Q: What does SevenNet-l3i5 (machine-learned potential) give for monoclinic Pb₂ZnSn₃S₆ (C2/m, no. 12)?
A: The shear modulus (VRH average) is 12.20 GPa, the Hill Young's modulus EH is 31.14 GPa, the Poisson's ratio (Hill) is 0.276, the speed of sound (longitudinal, polycrystalline) is 2.653 km/s, the S-wave velocity of the polycrystalline material is 1.475 km/s and the Debye temperature (elastic) is 166.4 K.

Q: What does DD-r2SCANH give for tetragonal Ca₄ZnO₅ (I4, no. 79)?
A: The calculated direct band gap is 6.191 eV.

Q: What does BEEF-vdW give for monoclinic ordered InP₀.₅Sb₀.₅ (C2/m, no. 12)?
A: The average DOS within approximately ±0.2 eV of the Fermi level is 0.505 states/eV per atom, the average Fermi velocity is 7.280 10⁵ m/s, the shear modulus (VRH average) is 18.36 GPa, the Hill Young's modulus EH is 49.07 GPa, the Poisson's ratio (Hill) is 0.336 and the speed of sound (longitudinal, polycrystalline) is 3.468 km/s.

Q: What does DFT-PBEsol give for tetragonal FrNaCuPo₂ (I4̄m2, no. 119)?
A: The mean atomic volume is 33.0 Å^3/atom.

Q: What does LDA (VWN) give for tetragonal SrMg₂InAl (I4mm, no. 107)?
A: The average DOS within approximately ±0.2 eV of the Fermi level is 0.559 states/eV per atom.

Q: What does rSCAN give for tetragonal LuScCu₂O₂S₂ (P4mm, no. 99) (remark: doubtful: it includes the strain energy of another functional's geometry)?
A: The ΔEf is -2.15 eV/atom.

Q: What does DFT-PBEsol give for tetragonal Ca₃STe₂ (I4/mmm, no. 139)?
A: The direction-averaged hole mass mh (harmonic mean) is 0.314 m_0, the shear modulus (VRH average) is 28.99 GPa, the Hill Young's modulus EH is 71.41 GPa, the C11 is 80.26 GPa and the C12 is 35.22 GPa.

Q: What does r2SCAN+rVV10 give for monoclinic Lu₆N₃S₂O (C2/m, no. 12)?
A: The average DOS within approximately ±0.4 eV of the Fermi level is 0.240 states/eV per atom.